Calculated properties

Fe-Pt-Ni compound Fe2PtNi (space group C2/m, no. 12), (010) slab, 5.4 Å slab by DFT-PBE → mean distance to the nearest neighbour 2.457 Å, distance between the film's outermost nuclei 3.878 Å, shortest distance between two atoms 2.431 Å
VNbCN (space group P3m1, no. 156), (11-20) slab, 4.3 Å slab by DFT-PBEsol → mean distance to the nearest neighbour 1.983 Å, distance between the film's outermost nuclei 2.856 Å, shortest distance between two atoms 1.892 Å
theta-Fe3C, (100) slab, 12.5 Å slab by DFT-PBE → mean distance to the nearest neighbour 1.966 Å, distance between the film's outermost nuclei 11.75 Å, shortest distance between two atoms 1.838 Å
GaAlNP (space group R3m), (11-20) surface, 8.7 Å film by DFT-PBE → mean distance to the nearest neighbour 1.954 Å, distance between the film's outermost nuclei 7.773 Å, shortest distance between two atoms 1.736 Å
Au4N3F3 (space group C2), (100) surface, 9.0 Å film by DFT-PBE → mean distance to the nearest neighbour 1.984 Å, distance between the film's outermost nuclei 9.036 Å, shortest distance between two atoms 1.855 Å
Ca4ZnO5 (calcium zinc oxide) (space group I4/m, no. 87), (110) slab, 5.3 Å slab by DFT-PBE → mean distance to the nearest neighbour 2.148 Å, distance between the film's outermost nuclei 3.938 Å, shortest distance between two atoms 2.035 Å
MnP-type NiSi (space group Pnma, no. 62), (001) slab, 5.5 Å slab by DFT-PBEsol → mean distance to the nearest neighbour 2.224 Å, distance between the film's outermost nuclei 3.843 Å, shortest distance between two atoms 2.197 Å
In3AsSb2 (space group Imm2, no. 44), (010) slab, 6.8 Å slab by DFT-PBEsol → mean distance to the nearest neighbour 2.711 Å, distance between the film's outermost nuclei 5.071 Å, shortest distance between two atoms 2.651 Å
CdGeCl6, 2D sheet by DFT-PBEsol → mean distance to the nearest neighbour 2.350 Å, height between the outermost atoms 2.731 Å, lattice constant a 6.326 Å, mean distance from Cl to its 2 nearest neighbours 2.460 Å
Co (space group Fm-3m, no. 225), (111) slab, 8.0 Å slab by DFT-PBEsol → mean distance to the nearest neighbour 2.392 Å, distance between the film's outermost nuclei 5.913 Å, shortest distance between two atoms 2.392 Å
B2 LuAu (space group Pm-3m), (110) surface, 9.8 Å film by DFT-r2SCAN → mean distance to the nearest neighbour 2.939 Å, distance between the film's outermost nuclei 7.445 Å, shortest distance between two atoms 2.903 Å
Ga2AlAs2Sb (space group I-4m2), (100) surface, 8.4 Å film by DFT-PBE → mean distance to the nearest neighbour 2.512 Å, distance between the film's outermost nuclei 6.881 Å, shortest distance between two atoms 2.453 Å